Computed values

Task: estimate the r2SCAN+rVV10 result for β-B2O3 (Cmc21).
Answer: shear modulus μ 171 GPa and modulus of elasticity 387 GPa
As measured, B2O3 (amorphous) has a shear modulus of 6.8 GPa (glass, listed for glass transition range) and a Young's modulus of 17 GPa.